Computed values

- CaCu8Sn3 [P3m1]: r2SCAN energy of formation -0.01 eV per atom
- Cu4CoS4 [I-42m]: r2SCAN energy of formation -0.31 eV per atom
- SrLa4Se5 [I4/mmm]: r2SCAN+rVV10 energy of formation -2.28 eV per atom
- In2Se5 [C2/c]: r2SCAN+rVV10 energy of formation -0.46 eV per atom
- AuZn8Ga2 [C2/m]: r2SCAN energy of formation -0.01 eV per atom
- Li3Tl3VCl8 [R-3m]: r2SCAN+U+rVV10 energy of formation -1.57 eV per atom
- Rb2Np3IrO12 [R-3m]: r2SCAN energy of formation -2.52 eV per atom
- CsTlRhCl6 [P312]: r2SCAN+rVV10 energy of formation -1.22 eV per atom
- Y3Pt2Si4 [C2/m]: r2SCAN energy of formation -1.15 eV per atom
- Ti3MnGa2C2 [P3m1]: r2SCAN energy of formation -0.65 eV per atom
- monoclinic Pb3(PO4)2: r2SCAN+rVV10 energy of formation -2.11 eV per atom [observed: formation enthalpy = -620.3 kcal/mol (single crystal, 298 K)]
- Sn2PTe [R-3m]: r2SCAN+rVV10 energy of formation -0.11 eV per atom
- LiBiMnBr6 [P-31c]: r2SCAN+U+rVV10 energy of formation -1.15 eV per atom
- BaSrB2O5 [P21/c]: r2SCAN energy of formation -3.01 eV per atom
- RbKCuBr4 [P21/m]: r2SCAN+U+rVV10 energy of formation -1.31 eV per atom
- CeVCl6 [C2/m]: r2SCAN+U+rVV10 energy of formation -1.98 eV per atom
- Sr2AgPtO6 [P21/c]: r2SCAN energy of formation -1.49 eV per atom
- CaRhPt2B [P4/mmm]: r2SCAN energy of formation -0.70 eV per atom
- Ga2TaSbO8 [Cmmm]: r2SCAN energy of formation -2.20 eV per atom
- KZnGaBr4 [P21/m]: r2SCAN+rVV10 energy of formation -1.14 eV per atom
- Tl3TiF6 [Immm]: r2SCAN+U energy of formation -2.63 eV per atom
- Cs8Au3HBr4 [R-3m]: r2SCAN+rVV10 energy of formation -1.11 eV per atom
- CeMgCu2 [P63/mmc]: r2SCAN energy of formation -0.11 eV per atom
- C17H19NO3 [P21]: r2SCAN+rVV10 energy of formation -0.18 eV per atom